{"formula": "ordered Ba0.875Sr0.125Bi2O6", "sg": "P-31m", "xc": "r2SCAN", "net spin moment [μB/atom]": 0.00}
{"formula": "Bi12CoO20", "sg": "I23", "xc": "r2SCAN", "remark": "the magnetic order is undecided", "net spin moment [μB/atom]": 0.15}
{"formula": "HgGe15Si16S48", "sg": "P1", "xc": "r2SCAN+D4", "net spin moment [μB/atom]": 0.00}
{"formula": "ordered CaZrGe1.75Si0.25O7", "sg": "P1", "xc": "r2SCAN", "net spin moment [μB/atom]": 0.00}
{"formula": "YMgZn", "sg": "P-62m", "xc": "r2SCAN", "net spin moment [μB/atom]": 0.00}
{"formula": "InAlP2", "sg": "P-4m2", "xc": "r2SCAN", "net spin moment [μB/atom]": 0.00}
{"formula": "Ni4Li3SbO8", "sg": "P-1", "xc": "r2SCAN+U", "net spin moment [μB/atom]": 0.00}
{"formula": "Ir7Mg4La23", "sg": "P63mc", "xc": "r2SCAN", "remark": "the magnetic order is undecided", "net spin moment [μB/atom]": 0.02}